Calculated properties

Calculations on the V_O+H complex in a-GaZnO with Ga:Zn = 1:2 (21 sampled sites that can trap electrons, Fermi level at the conduction band minimum) with HSE06 (relaxed in HSE06) (remark: a learned potential made the glass; not checked against measurements) yield a proportion of sites with a stable charge of +1 of 100 %.

Calculations on oxygen vacancy containing a single hydrogen atom, amorphous InGaZnO4, 3 K/ps cooling (22 sampled sites that can trap electrons, Fermi level at the conduction band minimum) with r²SCAN (remark: a learned potential made the glass; not checked against measurements) yield a proportion of sites with a stable charge of +1 of 100 %.

With HISS, we obtain for an O vacancy holding one H in amorphous In-Sn-Zn oxide (In:Sn:Zn = 3:1:2) (11 sampled sites that can trap electrons, Fermi level at the conduction band minimum) (remark: a learned potential made the glass; not checked against measurements) a proportion of sites with a stable charge of +1 of 100 %.

Calculations on one H substituting for O in amorphous In-Ga-Zn oxide (In:Ga:Zn = 2:3:1) (24 sampled sites that can trap electrons, Fermi level at the conduction band minimum) with HISS (remark: a learned potential made the glass; not checked against measurements) yield a proportion of sites with a stable charge of +1 of 88 % and a proportion of sites with a stable charge of -1 of 12 %.